{"formula": "rhombohedral promethium(III) sulfide (Pm2S3)", "sg": "R-3c", "xc": "r2SCAN", "cell volume per atom [Å³/atom]": 27.7}
{"formula": "cubic W4TiZr", "sg": "F-43m", "xc": "r2SCAN", "cell volume per atom [Å³/atom]": 17.9}